Relaxed structures from a DFT study of a Si vacancy near the interface of HfO2/SiO2 on Si0.5Ge0.5(001) strained to Si

They can include metastable forms and reference structures, such as a clean host or a free molecule. Learned potentials proposed many of the starting structures, and made any amorphous part.

A periodic cell (Ge40H4Hf33O130Si81, charge -1, net moment 1 μB), relaxed in r2SCAN:
288
Lattice="10.8885 0 0 0 10.8885 0 1.0953 -0.3708 38.3968" pbc="T T T"
O 8.296 8.128 0.038
Si 4.027 3.852 0.178
Si 9.451 9.269 0.157
Si 1.592 1.734 0.282
Si 1.963 7.052 0.261
Si 4.025 9.431 0.257
Si 7.204 6.969 0.36
Si 7.474 1.802 0.454
Si 9.107 3.611 0.458
Si 2.815 0.084 1.52
Si 0.19 8.103 1.454
Si 8.469 0.037 1.592
Si 5.635 2.747 1.565
Si 3.015 5.478 1.59
Ge 5.592 8.215 1.556
Ge 0.071 2.794 1.687
Si 8.299 5.413 1.695
Si 4.239 1.376 2.932
Ge 1.511 9.513 2.912
Ge 1.54 4.196 2.999
Ge 4.305 6.822 3.05
Si 9.755 6.786 2.958
Ge 7.007 9.594 2.968
Ge 9.751 1.318 3.127
Ge 6.92 4.096 3.085
Si 2.899 2.742 4.33
Si 8.379 8.162 4.324
Si 5.575 0.023 4.366
Si 8.36 2.744 4.431
Si 0.16 5.489 4.438
Si 2.898 8.207 4.362
Ge 5.623 5.477 4.539
Ge 0.235 10.836 4.5
Ge 1.607 1.415 5.842
Ge 6.981 1.376 5.763
Ge 4.17 4.077 5.835
Si 9.716 4.1 5.827
Ge 1.557 6.842 5.793
Si 4.242 9.533 5.766
Ge 9.643 9.495 5.841
Ge 7.065 6.875 5.861
Si 2.982 0.027 7.21
Si 8.282 0.015 7.224
Ge 5.589 2.693 7.224
Si 11.037 2.722 7.236
Si 8.379 5.439 7.248
Si 2.899 5.503 7.239
Si 5.603 8.222 7.205
Ge 11.073 8.177 7.259
Si 9.649 1.353 8.607
Ge 1.591 4.069 8.605
Ge 6.987 4.069 8.638
Si 4.287 6.832 8.6
Ge 1.591 9.583 8.622
Ge 4.513 1.112 8.701
Ge 9.65 6.858 8.677
Ge 6.735 9.762 8.665
Si 11.008 -0.003 9.979
Si 8.204 2.56 10.042
Si 3.073 2.7 9.995
Si 5.607 5.459 10.006
Ge 11.078 5.443 10.109
Ge 3.12 8.339 10.069
Si 8.242 8.33 10.054
Ge 1.589 1.368 11.244
Ge 4.754 9.943 11.284
Ge 9.564 4.013 11.385
Ge 6.968 6.843 11.406
Ge 1.639 6.903 11.428
Ge 6.756 1.111 11.457
Si 4.332 4.099 11.464
Si 9.672 9.577 11.468
Si 3.04 0.118 12.62
Ge 11.067 2.66 12.695
Si 2.998 5.524 12.816
Si 8.32 5.484 12.817
Si 11.077 8.215 12.803
Si 8.318 -0.009 12.931
Si 5.667 2.727 12.888
Ge 5.691 8.279 12.894
Ge 1.565 4.098 14.01
Ge 1.691 9.641 13.993
Ge 9.766 1.307 14.247
Si 4.262 1.359 14.196
Si 9.715 6.843 14.162
Ge 6.991 4.132 14.312
Ge 4.252 6.92 14.343
Ge 7.076 9.535 14.509
Si 10.92 5.246 15.35
Si 2.643 2.536 15.382
Si 0.586 0.214 15.484
Si 8.739 3.006 15.495
Si 3.298 8.803 15.52
Si 5.082 10.46 15.529
Si 5.878 5.796 15.64
Si 8.28 7.848 15.777
O 1.569 1.435 15.955
O 9.847 4.134 15.982
O 7.098 6.774 16.119
H 0.785 5.894 16.448
O 3.096 3.343 16.729
O 8.195 2.246 16.843
H 5.298 0.023 16.937
O 11.242 10.265 16.888
O 2.526 8.68 17.005
O 5.144 5.44 17.06
O 8.975 8.088 17.267
Si 1.325 9.381 17.853
Si 7.891 2.751 18.341
Si 2.629 3.4 18.27
O 6.504 3.582 18.274
O 10.078 5.93 18.347
O 1.104 3.99 18.404
Si 5.336 4.683 18.457
Si 9.838 7.522 18.517
O 11.271 8.27 18.569
O 2.721 1.922 18.903
O 9.261 3.49 18.851
O 3.851 4.236 18.971
Si 10.544 4.506 18.975
O 2.001 10.278 19.028
O 7.497 1.524 19.299
O 5.956 5.615 19.638
Si 2.105 0.782 19.844
O 9.048 7.766 19.956
O 0.604 1.305 20.222
O 6.705 10.097 20.317
Si 7.572 0.573 20.582
O 10.774 4.747 20.555
O 9.165 0.275 20.785
Si 6.413 5.21 21.137
O 2.965 0.607 21.203
Si 10.431 1.055 21.385
O 7.861 4.559 21.414
Si 9.233 8.01 21.548
Hf 6.035 8.818 21.633
O 5.318 4.172 21.776
O 6.409 6.679 21.854
O 10.395 8.975 21.933
O 7.11 1.237 21.977
O 3.287 5.78 21.998
Hf 9.754 4.486 22.148
O 10.066 2.436 22.237
O 4.184 8.254 22.227
O 9.358 6.6 22.408
O 7.888 8.586 22.379
O 2.878 3.167 22.503
Si 3.921 4.385 22.525
O 1.584 7.718 22.486
O 11.091 0.304 22.667
Si 3.048 7.206 22.705
O 5.436 10.291 22.905
Hf 3.175 1.055 23.109
O 11.322 4.833 23.48
Hf 0.727 9.256 23.458
O 2.621 9.978 23.621
Hf 7.616 6.652 23.659
Hf 6.612 0.87 23.86
O 4.932 1.972 23.911
O 1.625 1.834 24.07
O 3.873 4.619 24.184
O 6.502 5.025 24.154
Hf 10.469 1.561 24.284
O 8.442 2.001 24.34
O 8.891 4.885 24.286
O 3.378 7.225 24.381
O 5.915 7.631 24.381
Hf 1.878 3.848 24.505
Hf 4.476 9.211 24.453
O 11.495 7.849 24.994
Hf 10.461 6.053 25.063
O 8.761 7.472 25.118
O 10.666 10.623 25.064
O 6.255 10.167 25.222
Hf 7.537 3.626 25.344
Hf 5.073 5.941 25.317
O 3.751 0.353 25.395
O 11.03 3.09 25.591
O 1.411 5.499 25.799
O 6.612 1.69 25.875
Hf 4.573 2.214 26.049
O 2.749 3.029 26.232
O 5.62 4.028 26.265
Hf 2.189 7.335 26.342
O 3.748 8.79 26.36
O 6.732 6.289 26.659
O 3.791 6.04 26.84
O 9.821 6.014 26.939
O 8.636 9.787 26.854
Hf 6.852 -0.226 27.085
Hf 8.331 7.602 27.113
Hf 10.556 10.437 27.119
O 1.489 0.791 27.179
O 8.028 3.774 27.238
O 1.313 9.137 27.201
Hf 3.054 10.49 27.236
O 9.957 1.469 27.367
Hf 0.971 2.731 27.488
O 4.725 0.908 27.684
O 6.524 8.837 27.887
Hf 6.541 4.93 28.224
O 1.978 6.922 28.403
O 10.004 7.961 28.352
O 7.298 1.151 28.521
O 10.422 3.931 28.531
O 2.272 3.808 28.649
Hf 8.909 2.512 28.711
O 4.936 3.687 28.789
Hf 3.411 5.488 28.825
O 8.054 6.188 28.88
Hf 9.986 5.87 29.083
O 5.256 6.406 29.178
O 2.802 9.738 29.201
O 10.652 10.35 29.203
Hf 0.863 8.527 29.312
Hf 5.63 1.897 29.537
O 0.955 1.883 29.675
O 7.33 3.484 29.735
Hf 5.795 8.345 29.719
O 5.445 10.505 29.994
O 3.758 1.524 30.222
O 11.1 6.949 30.443
Hf 2.387 2.986 30.53
O 9.31 1.896 30.602
O 2.936 5.127 30.71
O 7.409 8.216 30.697
Hf 10.93 0.504 30.916
Hf 3.641 10.381 30.853
O 9.566 4.682 31.063
O 4.433 8.486 31.216
O 0.94 9.374 31.22
O 5.876 2.524 31.569
Hf 7.958 3.258 31.729
O 1.975 0.87 31.926
O 1.082 3.702 31.977
Si 10.602 4.515 32.284
Si 7.738 8.413 32.267
O 3.527 3.393 32.399
O 7.1 4.942 32.403
O 9.198 7.848 32.526
Hf 11.191 7.883 32.483
O 9.907 0.107 32.604
O 2.419 7.226 32.587
O 7.492 9.961 32.638
Si 4.857 2.615 32.847
Hf 2.539 5.197 32.793
O 7.828 1.712 32.946
O 11.261 5.825 32.95
O 3.236 9.849 33.023
O 6.526 7.601 33.083
O 4.287 1.126 33.201
Si 8.434 0.257 33.252
Si 2.773 0.488 33.318
O 4.749 5.956 33.266
Hf 4.08 7.963 33.293
O 9.781 3.592 33.376
Si 6.399 5.948 33.422
O 5.46 3.331 34.181
O 11.208 8.736 34.267
O 1.943 0.787 34.63
O 2.467 5.21 34.748
O 7.205 5.848 34.834
O 8.284 0.077 34.872
Si 10.001 3.441 35.047
O 3.439 7.622 35.142
O 11.526 2.885 35.381
O 3.502 2.548 35.641
O 8.796 2.521 35.565
O 9.665 4.927 35.567
O 9.275 7.475 35.566
Si 5.129 2.805 35.714
Si 10.771 8.149 35.704
O 6.21 1.571 35.828
Si 1.974 1.959 35.767
Si 8.511 6.063 35.797
Si 2.463 6.459 35.776
Si 7.823 1.251 35.887
O 11.84 6.983 36.039
O 5.463 3.798 36.962
O 10.836 9.218 36.95
O 1.884 1.253 37.217
O 2.88 5.889 37.236
O 7.906 5.96 37.295
O 8.158 0.794 37.384
H 5.726 9.615 37.411
H 10.656 3.643 37.507
O 4.005 7.94 38.212
O 3.943 2.361 38.384

A periodic cell (Ge40H4Hf33O130Si81, charge +1, net moment 1 μB), relaxed in HSE06:
288
Lattice="10.8885 0 0 0 10.8885 0 1.0953 -0.3708 38.3968" pbc="T T T"
O 2.819 2.708 0.081
O 8.276 8.099 0.13
Si 4.004 3.82 0.201
Si 9.431 9.238 0.176
Si 1.565 1.701 0.304
Si 1.94 7.031 0.264
Si 3.994 9.415 0.308
Si 7.18 6.937 0.381
Si 7.449 1.779 0.468
Si 9.074 3.587 0.501
Si 0.166 8.07 1.474
Si 8.438 0.008 1.604
Si 2.777 0.064 1.566
Si 5.607 2.712 1.592
Si 2.99 5.456 1.601
Ge 5.563 8.175 1.587
Ge 10.923 2.753 1.718
Si 8.26 5.381 1.738
Ge 1.468 9.485 2.946
Si 4.213 1.348 2.958
Ge 1.516 4.169 3.004
Si 9.725 6.764 2.975
Ge 6.974 9.571 2.979
Ge 6.878 4.056 3.121
Ge 4.274 6.785 3.083
Ge 9.703 1.283 3.154
Si 2.872 2.715 4.341
Si 8.343 8.141 4.334
Si 5.542 -0.011 4.385
Si 0.129 5.456 4.436
Si 2.884 8.198 4.386
Si 8.313 2.699 4.469
Ge 0.171 10.797 4.538
Ge 5.576 5.425 4.582
Ge 6.931 1.314 5.814
Ge 1.564 1.39 5.837
Si 9.684 4.07 5.819
Ge 1.538 6.815 5.774
Si 4.228 9.524 5.809
Ge 4.138 4.005 5.89
Ge 7.033 6.848 5.863
Ge 9.559 9.473 5.895
Si 2.922 0.008 7.224
Si 11 2.7 7.221
Si 8.359 5.414 7.229
Si 2.849 5.473 7.229
Ge 11.041 8.128 7.23
Si 5.571 8.172 7.226
Si 8.205 -0.013 7.325
Ge 5.572 2.627 7.298
Si 9.636 1.343 8.61
Ge 1.503 4.09 8.587
Ge 6.971 4.067 8.629
Si 4.259 6.78 8.585
Ge 1.52 9.567 8.596
Ge 9.67 6.791 8.655
Ge 4.233 1.242 8.792
Ge 6.795 9.517 8.795
Si 10.984 -0.009 9.977
Si 8.258 2.628 10.02
Si 2.934 2.828 10.013
Si 5.587 5.435 9.994
Ge 3.018 8.263 10.001
Ge 11.056 5.435 10.094
Si 8.363 8.211 10.056
Ge 5.21 10.589 10.608
Ge 1.572 1.364 11.221
Ge 6.99 6.801 11.344
Ge 9.59 4.038 11.41
Ge 1.612 6.87 11.431
Ge 6.923 1.294 11.533
Si 4.309 4.121 11.465
Si 9.701 9.55 11.462
Si 3.2 0.095 12.424
Ge 11.095 2.654 12.736
Si 3.014 5.547 12.814
Si 11.115 8.226 12.802
Ge 5.754 8.295 12.804
Si 8.365 -0.029 12.913
Si 5.661 2.786 12.899
Si 8.321 5.513 12.881
Ge 1.829 9.652 13.862
Ge 1.596 4.118 14.012
Si 4.289 1.329 14.117
Ge 9.789 1.288 14.239
Si 9.766 6.861 14.174
Ge 7.011 4.13 14.337
Ge 4.296 6.973 14.273
Ge 7.091 9.539 14.463
Si 0.661 0.195 15.39
Si 2.669 2.53 15.35
Si 10.94 5.239 15.361
Si 8.757 2.973 15.519
Si 3.357 8.831 15.49
Si 5.13 10.487 15.492
Si 5.913 5.826 15.639
Si 8.334 7.85 15.783
O 1.591 1.431 15.882
O 9.859 4.119 15.926
O 7.153 6.777 16.077
H 0.805 5.882 16.454
O 3.127 3.306 16.695
O 11.318 10.19 16.735
O 8.223 2.211 16.847
H 5.378 0.08 16.879
O 2.589 8.681 16.948
O 5.141 5.511 17.028
O 9.004 8.115 17.25
Si 1.374 9.38 17.799
O 6.53 3.635 18.134
Si 2.639 3.408 18.245
Si 7.894 2.78 18.335
O 1.12 4.019 18.348
O 10.114 5.953 18.305
Si 5.357 4.711 18.421
Si 9.876 7.539 18.513
O 11.314 8.279 18.496
O 9.271 3.53 18.781
O 2.711 1.942 18.882
O 3.872 4.251 18.899
O 2.019 10.321 18.936
Si 10.563 4.528 18.961
O 7.452 1.601 19.316
O 5.983 5.605 19.607
Si 2.106 0.792 19.827
O 9.095 7.796 19.928
O 0.6 1.282 20.194
O 6.689 10.134 20.29
O 10.777 4.749 20.528
Si 7.556 0.602 20.578
O 9.154 0.314 20.726
Si 6.422 5.229 21.128
O 2.968 0.608 21.169
Si 10.42 1.065 21.365
O 7.864 4.57 21.384
Si 9.243 8.027 21.537
Hf 6.03 8.849 21.625
O 5.315 4.206 21.753
O 6.418 6.702 21.818
O 10.406 8.982 21.922
O 7.116 1.242 21.98
O 3.284 5.8 21.991
Hf 9.754 4.501 22.146
O 10.068 2.452 22.201
O 4.19 8.266 22.185
O 7.895 8.602 22.34
O 9.35 6.61 22.372
O 2.9 3.182 22.485
Si 3.924 4.411 22.518
O 1.597 7.746 22.473
O 11.061 0.312 22.649
Si 3.058 7.231 22.692
O 5.444 10.301 22.909
Hf 3.179 1.074 23.09
O 11.314 4.837 23.468
Hf 0.738 9.272 23.453
Hf 7.614 6.676 23.647
O 2.632 10.001 23.6
Hf 6.616 0.882 23.868
O 4.925 1.969 23.907
O 1.623 1.854 24.029
O 6.509 5.052 24.149
O 3.875 4.642 24.17
Hf 10.473 1.579 24.268
O 8.444 2.023 24.331
O 8.892 4.901 24.254
O 3.39 7.255 24.364
O 5.918 7.649 24.365
Hf 1.882 3.863 24.501
Hf 4.476 9.236 24.463
O 11.498 7.863 24.982
O 10.681 -0.236 25.058
Hf 10.46 6.066 25.055
O 8.764 7.471 25.105
O 6.257 10.186 25.227
Hf 7.535 3.646 25.344
Hf 5.078 5.956 25.316
O 3.749 0.357 25.401
O 11.043 3.093 25.58
O 1.411 5.516 25.776
O 6.612 1.712 25.859
Hf 4.571 2.218 26.042
O 2.748 3.038 26.213
O 5.618 4.041 26.251
Hf 2.189 7.346 26.34
O 3.743 8.803 26.358
O 6.732 6.298 26.656
O 3.787 6.057 26.834
O 8.649 9.794 26.849
O 9.821 6.023 26.929
Hf 6.866 -0.222 27.091
Hf 8.337 7.606 27.111
Hf 10.567 10.461 27.116
O 1.497 0.803 27.19
O 8.017 3.78 27.241
O 1.314 9.148 27.204
Hf 3.055 10.497 27.249
O 9.967 1.487 27.377
Hf 0.968 2.739 27.486
O 4.727 0.924 27.681
O 6.549 8.847 27.899
Hf 6.542 4.944 28.224
O 1.969 6.922 28.394
O 10.006 7.951 28.355
O 7.294 1.164 28.515
O 10.419 3.94 28.534
O 2.276 3.803 28.649
Hf 8.905 2.524 28.715
O 4.942 3.699 28.79
Hf 3.407 5.491 28.82
O 8.057 6.195 28.873
Hf 9.989 5.882 29.077
O 5.246 6.419 29.174
O 2.803 9.737 29.21
O 10.656 10.35 29.196
Hf 0.861 8.532 29.31
Hf 5.627 1.905 29.534
O 0.949 1.89 29.696
O 7.325 3.485 29.745
Hf 5.803 8.353 29.726
O 5.436 10.501 29.98
O 3.763 1.528 30.235
O 11.093 6.956 30.449
Hf 2.386 2.99 30.533
O 9.293 1.885 30.602
O 2.926 5.126 30.706
O 7.406 8.223 30.72
Hf 10.92 0.503 30.914
Hf 3.644 10.386 30.857
O 9.569 4.656 31.103
O 4.451 8.501 31.237
O 0.924 9.374 31.22
O 5.884 2.51 31.587
Hf 7.956 3.252 31.734
O 1.974 0.861 31.937
O 1.099 3.705 31.998
Si 10.616 4.505 32.311
Si 7.742 8.42 32.284
O 3.542 3.407 32.395
O 7.106 4.928 32.444
O 9.201 7.859 32.544
Hf 11.187 7.879 32.478
O 9.911 0.109 32.612
O 2.429 7.232 32.599
O 7.496 9.965 32.662
Hf 2.548 5.205 32.787
Si 4.856 2.614 32.853
O 7.849 1.721 32.977
O 11.272 5.826 32.952
O 3.244 9.855 33.037
O 6.542 7.601 33.107
O 4.272 1.138 33.225
Si 8.444 0.26 33.262
Si 2.768 0.486 33.326
O 4.763 5.968 33.286
Hf 4.089 7.969 33.297
O 9.824 3.587 33.426
Si 6.41 5.952 33.441
O 5.438 3.318 34.207
O 11.203 8.706 34.291
O 1.941 0.784 34.645
O 2.468 5.215 34.753
O 8.298 0.073 34.888
O 7.208 5.849 34.863
Si 10.017 3.428 35.081
O 3.453 7.626 35.162
O 11.533 2.873 35.46
O 8.823 2.503 35.616
O 9.661 4.902 35.627
O 9.284 7.448 35.624
O 3.504 2.514 35.706
Si 5.127 2.778 35.725
Si 10.779 8.124 35.721
O 6.223 1.564 35.85
Si 1.975 1.933 35.792
Si 8.51 6.043 35.82
Si 2.478 6.462 35.773
Si 7.834 1.242 35.894
O 11.864 6.987 36.089
O 5.446 3.749 37.005
O 10.815 9.185 36.99
O 1.885 1.213 37.246
O 2.893 5.884 37.244
O 7.896 5.942 37.325
O 8.138 0.785 37.408
H 5.71 9.617 37.483
H 10.642 3.645 37.569
O 3.964 7.943 38.278

A periodic cell (Ge40H4Hf33O130Si81), relaxed in HSE06:
288
Lattice="10.8885 0 0 0 10.8885 0 1.0953 -0.3708 38.3968" pbc="T T T"
O 2.837 2.761 0.023
O 8.293 8.138 0.064
Si 9.454 9.267 0.146
Si 4.033 3.858 0.174
Si 1.6 1.741 0.281
Si 1.964 7.062 0.255
Si 4.027 9.45 0.25
Si 7.482 1.798 0.434
Si 9.117 3.607 0.442
Si 7.214 6.967 0.357
Si 0.184 8.107 1.446
Si 2.831 0.115 1.515
Si 5.642 2.727 1.545
Ge 5.598 8.226 1.537
Si 8.479 0.041 1.581
Si 3.018 5.488 1.581
Ge 0.065 2.788 1.688
Si 8.336 5.412 1.679
Si 4.25 1.389 2.946
Ge 1.5 9.549 2.861
Ge 6.964 4.055 3.032
Ge 1.543 4.193 2.988
Ge 4.309 6.842 3.027
Si 9.768 6.791 2.968
Ge 7.013 9.605 2.951
Ge 9.747 1.315 3.126
Si 2.907 2.765 4.34
Si 8.373 8.174 4.312
Si 2.881 8.259 4.295
Si 5.582 0.017 4.364
Si 8.367 2.728 4.445
Ge 5.667 5.45 4.428
Si 0.182 5.486 4.441
Ge 0.247 -0.04 4.481
Ge 1.611 6.88 5.748
Si 4.228 9.527 5.742
Ge 1.612 1.414 5.842
Ge 6.968 1.359 5.786
Si 9.715 4.109 5.826
Ge 4.21 4.152 5.797
Ge 7.021 6.856 5.804
Ge 9.665 9.501 5.816
Si 5.272 7.88 7.098
Si 8.265 -0.052 7.202
Si 2.959 -0.013 7.211
Si 0.241 2.822 7.22
Ge 5.6 2.77 7.199
Si 8.349 5.465 7.218
Si 3.276 5.886 7.154
Ge 11.093 8.156 7.227
Si 9.684 1.366 8.544
Ge 1.765 4.329 8.52
Ge 6.819 9.351 8.53
Ge 4.264 1.385 8.637
Ge 6.83 4.267 8.643
Ge 1.711 9.404 8.644
Ge 9.691 6.806 8.651
Si 11.036 -0.06 9.949
Ge 5.651 -0.024 10.017
Si 8.285 2.742 9.967
Si 2.968 2.865 9.976
Ge 11.13 5.459 10.036
Si 5.305 5.708 10.041
Si 3.202 7.883 10.019
Si 8.298 8.178 10.011
Ge 1.544 1.395 11.181
Ge 9.638 4.077 11.364
Ge 6.924 6.807 11.398
Ge 4.298 9.474 11.424
Si 9.655 9.54 11.407
Ge 7.02 1.371 11.472
Si 4.283 4.148 11.479
Ge 1.611 6.851 11.458
Si 2.892 0.086 12.61
Ge 11.039 2.635 12.684
Si 8.292 5.451 12.79
Si 11.032 8.2 12.78
Si 8.332 -0.052 12.906
Si 5.615 2.739 12.856
Si 2.944 5.49 12.876
Ge 5.694 8.198 12.958
Ge 1.514 4.056 14.04
Ge 1.591 9.617 14.017
Si 4.219 1.309 14.118
Si 9.667 6.824 14.133
Ge 9.74 1.293 14.241
Ge 6.956 4.113 14.288
Ge 4.204 6.884 14.384
Ge 7.041 9.548 14.511
Si 10.855 5.225 15.337
Si 2.622 2.493 15.371
Si 0.533 0.188 15.514
Si 8.681 2.978 15.484
Si 3.256 8.803 15.51
Si 5.037 10.459 15.499
Si 5.847 5.77 15.648
Si 8.26 7.831 15.769
O 1.565 1.379 15.928
O 9.77 4.123 15.942
O 7.059 6.774 16.068
H 0.707 5.886 16.432
O 3.1 3.274 16.715
O 8.151 2.213 16.821
H 5.24 0.071 16.889
O 11.193 10.266 16.921
O 2.494 8.703 16.986
O 5.158 5.387 17.067
O 8.96 8.042 17.246
Si 1.294 9.374 17.866
Si 7.884 2.709 18.335
Si 2.615 3.36 18.257
O 6.496 3.535 18.28
O 10.07 5.898 18.339
O 1.097 3.97 18.365
Si 5.333 4.634 18.471
Si 9.824 7.487 18.512
O 11.256 8.234 18.536
O 9.26 3.456 18.798
O 2.687 1.886 18.887
O 3.84 4.192 18.947
Si 10.538 4.471 18.964
O 1.975 10.253 19.038
O 7.507 1.475 19.279
O 5.946 5.571 19.64
Si 2.086 0.759 19.855
O 9.047 7.749 19.941
O 0.587 1.276 20.227
O 6.696 10.067 20.303
O 10.759 4.689 20.537
Si 7.563 0.537 20.578
O 9.155 0.249 20.784
Si 6.409 5.183 21.144
O 2.957 0.596 21.198
Si 10.414 1.029 21.392
O 7.852 4.53 21.409
Si 9.23 7.984 21.54
Hf 6.029 8.792 21.63
O 5.308 4.156 21.78
O 6.407 6.656 21.842
O 10.395 8.937 21.932
O 7.097 1.207 21.962
O 3.283 5.763 22.004
O 10.056 2.41 22.237
Hf 9.746 4.462 22.15
O 4.183 8.232 22.21
O 9.346 6.569 22.384
O 7.888 8.555 22.362
O 2.878 3.155 22.512
Si 3.916 4.373 22.534
O 1.59 7.705 22.483
O 11.068 0.276 22.669
Si 3.05 7.193 22.704
O 5.447 10.258 22.907
Hf 3.164 1.041 23.111
O 11.307 4.808 23.477
Hf 0.729 9.236 23.457
O 2.624 9.962 23.612
Hf 7.613 6.638 23.655
Hf 6.608 0.852 23.853
O 4.921 1.941 23.904
O 1.611 1.822 24.053
O 3.87 4.606 24.187
O 6.502 5.015 24.157
Hf 10.464 1.545 24.286
O 8.434 1.986 24.334
O 8.885 4.87 24.273
O 3.383 7.217 24.376
O 5.914 7.614 24.374
Hf 1.871 3.833 24.507
Hf 4.476 9.198 24.456
O 11.494 7.831 24.99
Hf 10.457 6.035 25.06
O 8.763 7.444 25.11
O 10.67 10.612 25.066
O 6.25 10.161 25.224
Hf 7.529 3.612 25.345
Hf 5.075 5.925 25.321
O 3.741 0.337 25.395
O 11.034 3.07 25.59
O 1.408 5.488 25.785
O 6.604 1.682 25.857
Hf 4.568 2.194 26.037
O 2.743 3.009 26.223
O 5.616 4.013 26.263
Hf 2.188 7.32 26.34
O 3.74 8.779 26.355
O 6.731 6.273 26.658
O 3.787 6.032 26.839
O 9.82 6 26.935
O 8.64 9.77 26.85
Hf 6.857 -0.241 27.084
Hf 8.335 7.584 27.111
Hf 10.56 10.429 27.119
O 1.489 0.775 27.186
O 8.018 3.757 27.239
O 1.314 9.123 27.202
Hf 3.051 10.474 27.239
O 9.962 1.458 27.372
Hf 0.97 2.713 27.491
O 4.724 0.901 27.676
O 6.538 8.826 27.89
Hf 6.544 4.921 28.226
O 10.008 7.937 28.349
O 1.974 6.903 28.396
O 7.293 1.144 28.511
O 10.419 3.916 28.53
O 2.275 3.789 28.649
Hf 8.906 2.501 28.708
O 4.942 3.683 28.798
Hf 3.412 5.472 28.822
O 8.059 6.177 28.873
Hf 9.991 5.861 29.076
O 5.252 6.399 29.174
O 2.805 9.72 29.202
O 10.656 10.33 29.199
Hf 0.866 8.513 29.306
Hf 5.63 1.886 29.532
O 0.959 1.871 29.686
O 7.332 3.469 29.738
Hf 5.804 8.336 29.718
O 5.44 10.487 29.976
O 3.766 1.511 30.227
O 11.099 6.939 30.441
Hf 2.393 2.974 30.531
O 9.304 1.874 30.595
O 2.933 5.108 30.706
O 7.414 8.211 30.702
Hf 3.645 10.369 30.849
Hf 10.929 0.488 30.91
O 9.578 4.652 31.081
O 4.449 8.484 31.222
O 0.938 9.359 31.213
O 5.888 2.502 31.573
Hf 7.964 3.243 31.727
O 1.982 0.849 31.929
O 1.101 3.69 31.988
Si 10.62 4.496 32.293
Si 7.751 8.407 32.267
O 3.545 3.389 32.394
O 7.115 4.924 32.422
O 9.21 7.846 32.525
Hf 11.198 7.866 32.472
O 9.915 0.097 32.602
O 2.437 7.216 32.589
O 7.503 9.952 32.641
Si 4.865 2.602 32.844
Hf 2.553 5.19 32.788
O 11.279 5.811 32.942
O 7.849 1.705 32.955
O 3.254 9.842 33.022
O 6.548 7.591 33.086
Si 8.446 0.247 33.247
O 4.288 1.121 33.207
Si 2.782 0.475 33.317
O 4.773 5.955 33.276
Hf 4.098 7.956 33.286
O 9.815 3.579 33.398
Si 6.42 5.942 33.427
O 5.463 3.311 34.184
O 11.215 8.713 34.266
O 1.96 0.777 34.634
O 2.482 5.218 34.748
O 7.224 5.846 34.843
O 8.296 0.063 34.868
Si 10.026 3.425 35.057
O 3.462 7.629 35.144
O 11.549 2.873 35.406
O 8.833 2.496 35.581
O 9.673 4.902 35.593
O 9.3 7.452 35.587
O 3.522 2.524 35.664
Si 5.145 2.787 35.711
Si 10.79 8.136 35.701
O 6.235 1.566 35.837
Si 1.993 1.942 35.77
Si 8.528 6.047 35.802
Si 2.487 6.469 35.767
Si 7.845 1.236 35.879
O 11.87 6.991 36.058
O 5.474 3.777 36.966
O 10.84 9.209 36.951
O 1.904 1.239 37.224
O 2.907 5.907 37.234
O 7.921 5.953 37.303
O 8.173 0.774 37.38
H 5.71 9.631 37.398
H 10.7 3.625 37.503
O 3.991 7.97 38.247
